Simulation summary

| compound | symmetry | case | theory | remark | VBM depth below vacuum [eV] |
|---|---|---|---|---|---|
| tetragonal ordered PbS<sub>0.2</sub>Se<sub>0.6</sub>Te<sub>0.2</sub> | I4mm | (1 0 0) slab, film thickness 8.7 Å | PBEsol | - | 4.6 |
| Tl2PtCl6 | Fm-3m | (111) surface, 22.4 Å film | r2SCAN+SOC | - | 6.9 |
| orthorhombic ordered In<sub>0.4</sub>Ga<sub>0.6</sub>As<sub>0.6</sub>Sb<sub>0.4</sub> | Imm2 | (1 0 0) slab, film thickness 4.2 Å | LDA | - | 5.1 |
| monoclinic CsPdBr<sub>3</sub> (cesium palladium bromide) | C2/c | (1 1 0) slab, film thickness 6.3 Å | PBEsol | - | 5.1 |
| MoInO4 | P21/c | (001) surface, 3.6 Å film | HSE06 | - | 6.2 |
| monoclinic Ge<sub>2</sub>Sb<sub>2</sub>SeTe<sub>4</sub> | Cm | (0 1 0) slab, film thickness 5.9 Å | r2SCAN | - | 4.8 |
| InGa<sub>5</sub>TeSe<sub>5</sub> | - | isolated sheet | SOGGA | doubtful | 5.5 |
| monoclinic ordered In<sub>0.6</sub>Ga<sub>0.4</sub>P<sub>0.2</sub>As<sub>0.8</sub> | Cm | (0 1 0) slab, film thickness 8.3 Å | PBEsol | - | 5.0 |